First-principles data

* amorphous InGaZnO_x (In/Ga/Zn molar ratio 1/2/1), O atom (neighbours Ga at 1.85 Å (which has 4 O), Ga at 1.86 Å (4 O), Zn at 2.00 Å (4 O); 3.36 Å from the defect) at an O vacancy (charge +2; the missing O was bonded to 2 Ga and 1 Zn; nearest metals Zn at 2.1 Å, Ga at 2.3 Å, Ga at 2.9 Å, Ga at 3.0 Å and Zn at 3.7 Å), spectrum broadened by 1 eV, photon energies calibrated using the experimental ZnO peak: r2SCAN with a full core hole (remark: not checked against measurements; a learned potential made the glass) maximum cross-section σ_max of the 1st of 3 O K-edge absorption peaks 1.12 Mb, O K-edge absorption cross section at the 2nd of 3 peaks 0.93 Mb, σ_peak (O K-edge XAS, peak 3 of 3) 0.36 Mb
* interstitial O near the a-HfO2/a-In3GaZn2O8 interface, 5.1 Å from interface 1 in a-HfO2, coordinated by 3 Hf and 1 O in the +2 charge state and by 3 Hf in the -2 charge state: HISS (remark: one site in one model; the glass itself may hold the carrier; the defect moves or rebonds away from this site; the same calculation in HSE06 missed its lab check) Fermi level above the amorphous In3GaZn2O8 VBM at which charge states +2 and 0 have equal formation energy 0.10 eV
* ZrO2 (monoclinic, P21/c), coherent with the (101) plane of the polar phase at -2% biaxial strain, in its own most stable orientation: r2SCAN+rVV10 (remark: the monoclinic phase is strongly distorted) average bond length of O 2.125 Å
* bare GaN(10-10), band of the Ga-N stretch of N bonded to three Ga and Hf (mixed with the symmetric Hf-N stretch of N bonded to three Ga and Hf; the higher in wavenumber of 2 such; one mode per cell) at the reacting site after the step HfCl4 → HfCl3* + Cl*, 1.0 nm² cell: rev-vdW-DF2 (remark: not checked against measurements; the product may have lower forms) out-of-plane IR intensity per cell 28 km/mol
* interstitial H near the interface of Si3N4 on GaN(1-100), 2.2 Å into the GaN from interface 2, bonded to 1 N at charge +1, bonded to 3 Ga at charge -1, Fermi level at the VBM of GaN, against H2 molecules: DFT-r2SCAN (remark: one site in one model; its rebonding leaves an atom further out short of a bond; the defect moves or rebonds away from this site; the H stays a proton, with its electrons on the stack's own atoms; not checked against measurements) E_f (q = 0) 1.99 eV
* cubic germanium (Ge) in Fd-3m, #227, Ag_Ge at the 90° Shockley partial, Burgers vector 1/6⟨112⟩, line along ⟨110⟩, glide plane (111), core structure: glide set, with the single-period reconstruction, one defect per 16.1 Å of line: HSE06 on r2SCAN geometries (remark: not checked against measurements; an electronic state is unsure) (-2/-3) transition level above the bulk valence band maximum for the defect in bulk material 0.71 eV
* GaN (wurtzite), Zn content 8.33% and Ge content 8.33% of cation sites, zero stress, one Ga40Zn4Ge4N48 SQS supercell, best unconstrained minimum-energy path found for switching 48 f.u.: HSE06 on r2SCAN+rVV10 geometries computed band-gap energy (at the transition state) 2.6 eV
* (101) surface of α-cristobalite SiO2 with 4.9 Q³ silanols per nm², reaction O-Zr(NMe2)2(OH)* + H2O → O-Zr(NMe2)(OH)2* + HNMe2 (co-reactant's ligand exchange; following O-H* + Zr(NMe2)4 → O-Zr(NMe2)3* + HNMe2 and then O-Zr(NMe2)3* + H2O → O-Zr(NMe2)2(OH)* + HNMe2; the grafted Zr is bonded to one O and one OH of the surface), simulation box cross-sectional area: 1.63 nm2: HSE06-D3(BJ)//r2SCAN+rVV10 post-reaction slab LUMO (vs. vacuum, any volatile product removed) -1.16 eV
* InAl3P4 in P-43m, interstitial Mo, an ordered alloy: DFT-r2SCAN (remark: the spin is unsure; a lower state may be missing) Mo local moment for q = +1 (PAW sphere) 0.71 μ_B
* hydroxyl-covered (0001) face of alpha-Al2O3 with 15.3 bridged OH groups/nm², band of the bend of OH bonded to two Al (mixed with the Si-O stretch of O bonded to two Al and Si; the higher in wavenumber of 2 such; 7 modes per cell) at the reacting site before the step O-SiMe3* + ZnEt2 → O-ZnEt* + SiMe3Et (earlier: SiMe3(NMe2) binds at O-H and loses NMe2 as HNMe2), computational cell 1.4 nm² in area: DFT-PBEsol (remark: such values missed their lab check in r2SCAN+rVV10) harmonic band position averaged over modes with intensities as weights 896 cm⁻¹
* NiCp2 adsorbed on Ni/Si-terminated NiSi(111) precovered with 3.9 I per nm², slab area 1.54 × 10⁻¹⁴ cm² per cell: rev-vdW-DF2 (remark: this method missed its lab check on clean surfaces) adsorbate binding energy (negative = attractive) -1.46 eV, change in adsorbate binding energy from the clean surface (positive = weakened, negative = strengthened) 0.44 eV
* cubic platinum (Pt) in Fm-3m, #225, substrate-free layer, 0.68 nm thick, parallel to the (111) plane, 3 atomic layers thick, top surface covered by an ordered oxygen overlayer at 7.5 atoms nm⁻², T = 300 K, current ∥ [1-21]: r2SCAN on rescaled PBEsol geometries (remark: not checked against measurements) ballistic conductance per unit width for a Fermi level shift of -0.2 eV 9.49 G₀/nm, ballistic conductance per unit width for a Fermi level shift of -0.1 eV 8.52 G₀/nm, ballistic conductance per unit width for a Fermi level shift of +0.1 eV 9.39 G₀/nm, ballistic conductance per unit width for a Fermi level shift of +0.2 eV 9.44 G₀/nm
* interstitially incorporated Co in amorphous LaAlO3, charge state +2, ground-state site in each structural model, averaged over models: DFT-r2SCAN (remark: this method missed its lab check; a learned potential made the glass) shortest interatomic distance from Co 1.96 Å
* Si vacancy near the interface of nitrided SiO2 on Si0.75Ge0.25(110) strained to Si, distance into Si0.75Ge0.25 from interface 1: 8.5 Å, first coordination shell of 3 Ge and 1 Si: DFT-HSE06 (remark: one site in one model; this method missed its lab check) isotropic 29Si hyperfine parameter at the most spin-polarized atom in charge state -1 -438.5 MHz
* amorphous indium gallium oxide with an atomic In:Ga ratio of 2:1, O atom (bonded to 3 In and 1 Ga; 3.15 Å from the defect) at an O vacancy (charge +2; the missing O was bonded to 2 In and 2 Ga; nearest metals In at 2.1 Å, Ga at 2.2 Å, In at 2.2 Å, Ga at 2.5 Å and Ga at 3.7 Å): DFT-r2SCAN (remark: not checked against measurements; a learned potential made the glass; without the cell's charged background, about 0.2 eV higher per unit of positive charge; with the core hole its sign may differ) O 1s binding energy shift in the initial-state approximation, relative to the O mean in the pristine film 0.33 eV, initial-state O 1s core-level shift (CLS) from the same atom's binding energy in the pristine structure 0.20 eV
* rock salt Al0.75Sc0.25N with Ca on 4.17% of the cation sites and O on 4.17% of the anion sites, stress-free, one quasi-random Al34Sc12Ca2N46O2 cell: r2SCAN+rVV10 (remark: the same calculation in HSE06 missed its lab check) computed band-gap energy (counting any defect levels) 2.1 eV
* tetragonal ordered Ga0.5Al0.5Sb in P-4m2, #115, Pb_Al, ordered phase of the alloy: DD-RSH-CAM (remark: this method missed its lab check on levels) PL band width W(300 K) for hole capture by the 0 state 0.19 eV
* ZrSiO4 in I41/amd, Ru on Si's site: DFT-HSE06 (remark: a further charge may be stable) maximum stable charge state, q_max 2 e
* cyclo[C(CH3)(SiCl2)CHCHCHCH]* → cyclo[C(CH3)(SiCl)CHCHCHCH]* + Cl* on the Sc/Si-terminated ScSi(010) surface (axes c < a < b): harmonic transition-state theory on r2SCAN+rVV10//rev-vdW-DF2 (remark: the same calculation in rev-vdW-DF2 missed its lab check on barriers; the saddle is mainly another motion than the bond's breaking; further bonds break past the saddle) log10 of the rate constant of the forward reaction in s⁻¹ at 200 °C 11.4, log10 of the rate constant of the forward reaction in s⁻¹ at 300 °C 11.7, log10 of the rate constant of the forward reaction in s⁻¹ at 400 °C 11.9
* reaction of Ta(CH3)3Cl2 with HI to form Ta(CH3)2Cl2I and CH4 in the gas phase: transition-state theory with Eckart tunneling on PW6B95-D3(BJ)//ωB97X-D3(BJ) (remark: the same calculation in ωB97M-V missed its lab check on rates) base-10 logarithm of the limiting high-pressure rate constant k∞ in cm³ molecule⁻¹ s⁻¹ at 100 °C -18.2, base-10 logarithm of the limiting high-pressure rate constant k∞ in cm³ molecule⁻¹ s⁻¹ at 200 °C -17.2, base-10 logarithm of the limiting high-pressure rate constant k∞ in cm³ molecule⁻¹ s⁻¹ at 300 °C -16.6, base-10 logarithm of the limiting high-pressure rate constant k∞ in cm³ molecule⁻¹ s⁻¹ at 400 °C -16.1
* Si(OSiH3)(SiH3)2-H + OH⁻ + N(CH3)4⁺ (aq), Si-H bond cleavage (Si native oxide cluster model), microsolvated by 3 additional H2O, c(preassociated etchant) = 1 mol/L, associative path: ωB97M-V/C-PCM//B3LYP-D4 (remark: this method missed its lab check; rough, as its top isn't a saddle) activation free energy at 25 °C (largest rise from the reactants or any earlier minimum) 34.5 kJ mol⁻¹, log10 k (Eyring, per bond, k in s⁻¹, 25 °C, 1 M preassociated etchant) 6.8
* unpassivated (110) face of rutile-structured TiO2, ordered monolayer of the thiol C6H6S (R-SH → RS* + H*, R = phenyl, H* on a surface anion), packing density 3.49 molecules/nm², 2 per supercell: rev-vdW-DF2 (remark: this kind of calculation missed its lab check; sensitive to the slab's thickness; protons moved, so the layer isn't quite the equation's product) d_SAM (top uncoated-surface atom to top adsorbate atom, excl. H) 4.4 Å
* amorphous In-Zn oxide (In:Zn = 2:1), O atom (of a hydroxyl; neighbours In at 2.08 Å (which has 5 O), In at 2.10 Å (5 O); H at 0.997 Å; 1.0 Å from the defect) at interstitial H (charge +1; as a hydroxyl; nearest metals Zn at 2.5 Å, In at 2.6 Å, In at 2.7 Å, In at 3.1 Å and Zn at 3.1 Å): DFT-r2SCAN (remark: not checked against measurements; a learned potential made the glass; includes a lasting rearrangement of the glass; without the cell's charged background, about 0.2 eV higher per unit of positive charge; with the core hole its sign may differ) O 1s binding energy shift in the initial-state approximation, relative to the O mean in the pristine film 0.32 eV, initial-state O 1s core-level shift (CLS) from the same atom's binding energy in the pristine structure 0.50 eV
* Co(CO)2(NO)* dissociation into Co(CO)2* and NO* on Co(0001): harmonic transition-state theory on rev-vdW-DF2 (remark: this method missed its lab check on barriers; a ligand is bound by another atom than usual) log10 of the rate constant of the forward reaction in s⁻¹ at 200 °C 12.1, log10 of the rate constant of the forward reaction in s⁻¹ at 300 °C 12.2, log10 of the rate constant of the forward reaction in s⁻¹ at 400 °C 12.3